First-principles data

When SiClI3(ads) → SiI3(ads) + Cl(ads) on CoSi(100) with mixed Co/Si termination is calculated with harmonic transition-state theory on rev-vdW-DF2 (remark: this method missed its lab check on barriers), the log₁₀(k_−1/s⁻¹), reverse step, per site with θ = 1 for each reacting adsorbate, T = 300 °C is 1.3 and the log10 γ at 300 °C, γ = reaction probability per gas-surface collision is 0.0.
We ran LAK + a Boltzmann-Landauer line model on a polycrystalline C11b WSi2 interconnect line with a 2 nm nonconducting liner (depth-to-width ratio 2, at 295 K, specularity p = 0, grain length equal to conductor width) (remark: not checked against measurements; some of the line model's inputs missed their lab checks; the grain boundaries' resistance may depend on the cell; the grain boundaries' resistance may not be converged; another form of a grain boundary would change it) and found that its resistance per length, 10 nm wide trench is 35400 Ω/μm, its resistance per length, 15 nm wide trench is 7000 Ω/μm, its resistance per length, 20 nm wide trench is 2500 Ω/μm and its resistance per length, 50 nm wide trench is 133 Ω/μm.
We ran DFT-HSE06 on Na_Ca in cubic CaF2 and found that its d_min(Na–F), q = +1 is 2.28 Å, its displacement of Na from the lattice site in charge state +1 is 0.23 Å, its d_min(Na–F), q = 0 is 2.26 Å and its displacement of Na from the lattice site in charge state 0 is 0.26 Å.
When gaseous InCl3(CO) (name: carbonyltrichloroindium) is calculated with ωB97M-V//ωB97X-D3(BJ) (remark: the ion is at best metastable), the negative-ion energy change on relaxing from the neutral's geometry is -1.45 eV.